Compound & Space group & System & Theory & Remark & Engineering strain at the peak of the tensile stress–strain curve [%] \\
\hline
barium titanate & P4mm, No. 99 & tetragonal perovskite structure, in tension along [001], other stresses relaxed & RPBE & not checked against measurements; in r2SCAN the structure is unstable, or nearly so, even before it's strained; another distortion may set in much earlier; the functionals may not fail in the same way; earlier instabilities weren't tested & 40 \\
molybdenum disilicide & I4/mmm, No. 139 & C11b phase, under uniaxial tensile stress along [111] & RPBE & not checked against measurements; in r2SCAN an instability sets in before the peak & 16.8 \\